Calculated properties

formula	space group	system	functional	result
SnPdY	No. 189	-	DFT (r2SCAN)	ΔEf -0.98 eV per atom
zinc blende Sn0.5Ge0.5	-	-	r2SCAN+rVV10	shear modulus G 36 GPa; tensile modulus 90 GPa
MgV4O10	P21/m	-	DFT (r2SCAN)	net magnetization 0.00 μ_B/atom
ReW2Ti	No. 71	(103) slab	DFT (PBEsol)	work function 3.93 eV